At the r²SCAN ΔSCF level, Si on Ga's site next to a vacancy of Ga in zinc-blende GaP (space group F-43m) (charge -2, atom: P with 3 Ga at 2.31 to 2.32 Å, 2.1 Å from the defect) (remark: such values missed their lab check, which had only other elements; one k-point can split like atoms by about 0.3 eV) shows a P 2p core-level shift relative to the perfect crystal of -1.43 eV, an initial-state term of ΔEB(P 2p) (defective minus perfect crystal) of -1.42 eV and a screening contribution to the P 2p binding-energy shift with respect to the pristine crystal of -0.01 eV.
According to HSE06 ΔSCF on r²SCAN geometries, P on Si's site next to interstitial H in ZrSiO4 (space group I41/amd) (charge -2, atom: P with 1 H at 1.38 Å, 3 O at 1.66 to 1.81 Å and 1 Si at 2.48 Å, part of the defect) (remark: such values missed their lab check, which had only other elements) has a P 2p XPS chemical shift vs. P on the Si site (q = +1) of -4.26 eV.
At the r²SCAN ΔSCF level, a P–P defect pair (P_In–P_In) in InP (charge -2, atom: P with 3 P at 2.16 to 2.23 Å, part of the defect) (remark: such values missed their lab check, which had only other elements; one k-point can split like atoms by about 0.3 eV) shows a P 2p core-level shift relative to the perfect crystal of 0.93 eV, an initial-state term of ΔEB(P 2p) (defective minus perfect crystal) of 0.67 eV and a screening contribution to the P 2p binding-energy shift with respect to the pristine crystal of 0.26 eV.
At the PBEsol ΔSCF on HSE06 geometries level, an added P atom (bonded to 3 O at 1.50 to 1.60 Å and 1 P at 2.16 Å; 0.4 Å into the InP from the interface) at P on In's site (charge +2; 0.4 Å into the InP from the interface) in a stack of Al2O3 on InP(001) (In-term.) (remark: atoms' shifts narrowly missed their lab check; one small model of the interface; includes a wider rearrangement of the stack; atoms move off their sites) shows an EB(P 2p) − ⟨EB⟩(P 2p inside defect-free InP) of 4.60 eV, a P 2p core-level shift in the initial-state approximation, relative to the average for atoms inside the InP in the absence of the defect of 3.28 eV and a screening part of ΔBE(P 2p) vs. avg. BE inside defect-free InP of 1.32 eV.